First-principles data

Q: What does optB88-vdW//rev-vdW-DF2 give for the bond-breaking step that turns adsorbed AlH2(CH2CHCH2) into adsorbed AlH(CH2CHCH2) plus hydrogen adatom on Al/Ir-terminated IrAl(110) (remark: the same calculation in rev-vdW-DF2 missed its lab check; a bond is so stretched that an adsorbate may be little more than its pieces)?
A: The activation energy from the adsorbed reactant is 0.14 eV.